Calculated properties

crystal, symmetry, theory, computed electronic band gap [eV]
Mg3B5C, P-6m2, GGA-PBEsol, 0.00
ordered CsIn0.5Ga0.5Te2, C2/c, r2SCAN+rVV10, 1.84
Fe2NiBe2Ga, P4/mmm, r²SCAN, 0.00
HgZn2, Cmcm, r2SCAN+rVV10, 0.00
Ti2Ni2Sn, P4/mbm, r²SCAN, 0.00
ordered LaGa1.5Al0.5N3, P1, HSE, 2.68
AgZn2GaTe4, I-42m, HSE, 1.66
TiSnCl6, R-3, DD-RSH-CAM with spin-orbit coupling, 2.58
TlBa2TaO6, Fm-3m, HSE, 4.05
Ca5Ge4Te9, P-3m1, r2SCANh, 2.24
YbMn4Be10As10, C2/m, r²SCAN, 0.00
SiS2F12, R-3, HSE06+D3, 7.35
Cu21OTe16, Pm, r²SCAN, 0.00
PbTi3O7, P21/m, DD-r2SCANH with spin-orbit coupling, 3.77
CaSn2O4, Imma, r2SCAN+rVV10, 1.67
Sb3O3(BO3), P63/m, HSE, 4.72